Formula & Symmetry & Method & Result \\
\hline
Ge4SeTe3 & Cm & PET-MAD-S 1.6 (machine-learned potential) & shear modulus (Hill average) 22.60 GPa; Young's modulus (Hill average) 54.45 GPa; Poisson's ratio (Hill average) 0.205; longitudinal speed of sound in a polycrystal 3.243 km/s; transverse speed of sound in a polycrystal 1.976 km/s; elastic Debye temperature 216.7 K \\
BaCa2Zn2Ga2 & R-3m & PET-OMat-S (machine-learned potential) & shear modulus (Hill average) 17.34 GPa; Young's modulus (Hill average) 43.86 GPa; elastic constant C11 70.49 GPa; elastic constant C12 20.37 GPa; elastic constant C13 22.28 GPa; elastic constant C33 30.95 GPa \\
trigonal Mg$_3$Zn$_3$Se$_4$Te$_2$ & P3m1, no. 156 & PET-OMAD-S (machine-learned potential) & shear modulus (Hill average) 16.59 GPa; Young's modulus (Hill average) 44.67 GPa; elastic constant C11 77.15 GPa; elastic constant C12 36.80 GPa; elastic constant C13 31.32 GPa; elastic constant C33 81.47 GPa \\
tetragonal Na$_5$PO$_4$Te & P4/nmm, no. 129 & PBEsol & shear modulus (Hill average) 16.50 GPa; Young's modulus (Hill average) 42.66 GPa; elastic constant C11 52.60 GPa; elastic constant C12 29.46 GPa; elastic constant C13 25.89 GPa \\